Calculated properties

hexagonal ZnTe [#186], Fe incorporated on the Zn sublattice, 25% Fe doping | PBEsol+DMFT | largest persistent d-electron local moment in the paramagnet: 3.829 μB | highest instantaneous on-site magnetic moment of the d electrons: 3.857 μB
Ta$_2$NbAsP$_2$ [#38], (010) slab, thickness t = 10.0 Å | PBEsol+DMFT | largest persistent d-electron local moment in the paramagnet: 0.042 μB | highest instantaneous on-site magnetic moment of the d electrons: 1.712 μB | quasiparticle mass enhancement 1/Z: 1.020